Calculated properties

| Formula | Case | Theory | Result |
|---|---|---|---|
| HfCp(NMe2)3 adsorbed on bare NiAl(110) | coverage 1.08 per nm², intact | r2SCAN+rVV10 | shortest adsorbate–surface N–Al distance 2.08 angstrom; maximum change in Hf–N bond length upon adsorption 0.233 angstrom; maximum change in Hf–C bond length upon adsorption -0.075 angstrom; maximum change in C–N bond length upon adsorption 0.038 angstrom |
| benzotriazole adsorbed on bare α-Al2O3(0001) | adsorbed as the whole molecule, 0.73 per square nanometre | r2SCAN+rVV10 | shortest adsorbate–surface N–Al distance 1.97 angstrom; shortest donor-H-to-acceptor distance in N-H···O hydrogen bonds from the adsorbate 1.57 angstrom; maximum change in N–H bond length upon adsorption 0.072 angstrom; maximum change in C–N bond length upon adsorption -0.013 angstrom; maximum adsorption-induced N–N bond length change -0.013 angstrom |